amorphous In-Zn oxide (In:Zn = 2:1), Zn atom (bonded to 4 O at 2.00 to 2.02 Å), defect-free, quenched sample 8
functional: r2SCAN with semicore states
remark: such values missed their lab check; a learned potential made the glass
zinc-67 quadrupolar coupling C_Q: 11.9 MHz

Ni(CH3CH(CH2)CH3)(tmeda)Cl adsorbed on Al-terminated NiAl(100), tmeda: tetramethylethylenediamine
functional: r2SCAN+rVV10//rev-vdW-DF2
remark: the same calculation in rev-vdW-DF2 missed its lab check; some starts fell apart, so it may be short-lived
formation energy referenced to solid Ni and gas-phase CH<sub>4</sub>, NH<sub>3</sub>, HCl and H<sub>2</sub>: 7.19 eV

CHCHCHC + O → CCHCHC + OH reaction with all species adsorbed on Pt(111)
functional: optB88-vdW//rev-vdW-DF2
remark: not checked against measurements
ΔE<sub>rxn</sub> (species adsorbed separately): 0.02 eV

amorphous In-Zn-O with In:Zn = 1:3, Zn atom (bonded to 4 O; 3.49 Å from the defect) at an O vacancy holding one H (charge +1; as H on metal; the missing O was bonded to 4 Zn; nearest metals Zn at 1.9 Å, Zn at 2.0 Å, Zn at 2.1 Å, Zn at 2.7 Å and Zn at 3.4 Å)
functional: r2SCAN meta-GGA
remark: such values missed their lab check; a learned potential made the glass
zinc-67 quadrupolar coupling C_Q: -19.4 MHz
asymmetry parameter η of the electric field gradient tensor: 0.52

baddeleyite-type HfO<sub>2</sub>, nearest-neighbor Al<sub>Hf</sub>–Ta<sub>Hf</sub> pair, charge -1, spin 1/2, about C1 symmetry, nucleus: Al with 6 O at 1.85 to 2.10 Å, part of the defect, 3.76 Å from the atom with the most spin
functional: DD-PBE0 on HSE06 geometries
aluminum-27 nuclear quadrupole coupling eQV_zz/h: -2.82 MHz
integrated spin magnetization in the atom's Voronoi volume: 0.001 electrons

N on O's site with added H near the interface of amorphous Al2O3 on β-Ga2O3(-201), 5.9 Å into the β-Ga2O3 from interface 1
functional: HSE06 hybrid DFT
remark: one site in one model; its depth differs with its charge; this method missed its lab check
ε(+1/0) − E<sub>VBM</sub>(β-Ga<sub>2</sub>O<sub>3</sub>): 1.25 eV

HfZrO4 (space group Pc), W on Hf's site, polar orthorhombic phase, Hf and Zr in alternate (001) planes, charge -2, spin 1, about C1 symmetry, nucleus: O with 1 Hf at 2.03 Å, 2 Zr at 2.08 to 2.81 Å and 1 W at 2.10 Å, 2.1 Å from the atom with the most spin
functional: DD-PBE0 on HSE06 geometries
remark: this charge is never the stable one
Fermi contact hyperfine coupling a<sub>iso</sub> of ¹⁷O: 2.38 MHz
electron–nuclear dipolar coupling constant T for ¹⁷O (A∥ = A<sub>iso</sub> + 2T): 2.44 MHz
oxygen-17 quadrupole coupling constant (QCC): -2.46 MHz
integrated spin magnetization in the atom's Voronoi volume: 0.072 electrons

low-density non-crystalline SiO<sub>2</sub>, reaction Si-O + HCl → Si-Cl + H-O of one molecule with one Si-O bond, lowest found in a search over such bonds
functional: PBE0-D3(BJ) on r2SCAN+rVV10 geometries
remark: barely checked against measurements; the glass is a bond-switching model; probably about 0.2 eV too low, to judge by coupled cluster on molecules; the attacked bond doesn't fully break
transition state energy E<sub>TS</sub> (referenced to the free gas and pristine glass): 0.63 eV

superlattice of alternating (001) layers of anatase TiO<sub>2</sub> and SnO<sub>2</sub>, 2 and 1 cation planes in turn, stress-free, space group I41/amd, the ideal anatase cell's axes a ≤ b
functional: DFT (PBEsol)
remark: the same calculation in r2SCAN+rVV10 missed its lab check
soft-mode wavenumber along a: 109 cm-1
soft TO mode frequency for E ∥ b: 109 cm-1
polar soft-mode frequency ω<sub>SM</sub> along c: 392 cm-1
a-axis soft-mode contribution normalized to the a-axis ionic dielectric constant: 0.55
fractional soft-mode contribution to ε<sub>ion</sub> along b: 0.55
soft-mode dielectric strength normalised to the sum over all polar phonons (E ∥ c): 0.81

a-InGaZnO (In:Ga:Zn = 1:3:6), O atom (neighbours Zn at 1.87 Å (which has 4 O), Zn at 1.97 Å (4 O), Zn at 2.03 Å (4 O), In at 2.23 Å (5 O); 3.72 Å from the defect) at an O vacancy (charge +2; the missing O was bonded to 1 In and 3 Zn; nearest metals Zn at 2.0 Å, Zn at 2.0 Å, In at 2.4 Å, Zn at 2.5 Å and Zn at 2.9 Å), 1 eV broadening, energy scale calibrated to ZnO's measured peak
functional: r2SCAN with a full core hole
remark: such values missed their lab check; a learned potential made the glass
O K-edge onset energy (σ = 0.25 Mb): 531.75 eV
center of mass of the O K-edge XAS spectrum between 528 and 548 eV: 538.66 eV
O K-edge NEXAFS peak position (1st of 4): 533.9 eV
absorption peak position E<sub>peak</sub> at the O K edge (peak 2 of 4): 535.9 eV
O K-edge photoabsorption peak location (no. 3 of 4): 537.7 eV
energy of the 4th of 4 peaks in the oxygen K-edge X-ray absorption spectrum: 543.2 eV

dissociation of adsorbed Mo(C<sub>6</sub>H<sub>6</sub>)<sub>2</sub> into adsorbed Mo(C<sub>6</sub>H<sub>6</sub>) and C<sub>6</sub>H<sub>6</sub> on the Si-terminated (112) surface of tetragonal MoSi<sub>2</sub> carrying 6.1 Cl atoms per nm², 1.65 nm² cell
functional: rev-vdW-DF2
remark: this method missed its lab check on clean surfaces' barriers; the barrier may be too high, as the path starts above the reactants' lowest state; the surface itself rearranges; the layer rearranges into a higher form than its reference, and a lower one may exist; the search may have missed a lower arrangement of the layer; may include a further rebuilding of the surface; the clean surface's value is doubtful; only an estimate, as no saddle converged
transition-state energy relative to that on the clean surface, both referenced to the gas phase: 0.20 eV

C on Hf's site near the interface of monoclinic HfO2(001) on amorphous SiO2, 0.4 Å into the monoclinic HfO2 from interface 2, at a site bonded to 7 O
functional: HSE06 hybrid DFT
remark: one site in one model; a metastable level; includes a wider rearrangement of the stack; its depth differs with its charge; this method missed its lab check; includes rebonding
optical charge-transition level (-2 → -1) above E<sub>V</sub> of m-HfO<sub>2</sub>: 1.36 eV
ionic relaxation energy in charge state -1 after a vertical transition from charge state -2: 2.20 eV
ΔQ between the relaxed geometries of charge states -1 and -2: 13.2 amu^½ Å

a-InGaZnO (In:Ga:Zn = 2:1:1), H atom (of a hydroxyl; nearest O at 0.981 and 2.02 Å; its O has Zn at 2.02 Å (which has 5 O), In at 2.19 Å (6 O), In at 2.56 Å (5 O); H at 2.29 Å) at two interstitial H from a split H2 (charge 0; as one H on metal and a hydroxyl; the metals nearest to either H are In at 1.7 Å, Zn at 2.5 Å, Ga at 2.6 Å, In at 2.6 Å and Ga at 3.0 Å)
functional: LAK on r2SCAN geometries
remark: such values missed their lab check, which had only other elements; a learned potential made the glass; the structure isn't a minimum in HSE06
²H C_Q: 0.249 MHz
asymmetry parameter η of the electric field gradient tensor: 0.06

TiAlN<sub>2</sub> (space group I4<sub>1</sub>/amd, no. 141), Nb<sub>Ti</sub>, an ordered alloy
functional: PBEsol on r2SCAN geometries
remark: not checked against measurements
dissolution energy of Nb with elemental bulk Nb and Ti as reference states: 1.59 eV

VSi<sub>2</sub> (space group P6<sub>2</sub>22, no. 180), randomly distributed Si vacancies, 3.2 per 100 lattice sites, or 5% of the Si sites, begun with parallel moments, atoms at rest, averaged over directions, two spin channels in parallel
functional: r2SCAN + Kubo-Greenwood on PBEsol geometries
remark: spin mixing could raise it; the host has few or slow carriers, so it may be off severalfold; some moments ended antiparallel, which may not be the lowest order; this functional tends to overestimate metals' moments
residual (zero-temperature) resistivity: 129 micro-ohm cm
residual resistivity per unit defect concentration: 41 μΩ cm per % of sites

clean Cu<sub>2</sub>O(111), O atom (bonded to H and C; donating 2 H bonds to O) of intact adsorbed acetylacetone (enol), coverage 0.81 per nm²
functional: r2SCAN on r2SCAN+rVV10 geometries
remark: another termination may be more stable; the surface is metastable, as it has a lower form; includes a rearrangement of the slab; less sure, as electrons probably drifted into a level that the hole pulls down
Bader charge of O with the core hole (hole charge included): -0.77 e
ΔN<sub>Bader</sub> of the adsorbate (core-hole state minus ground state, overestimates charge transfer): 0.22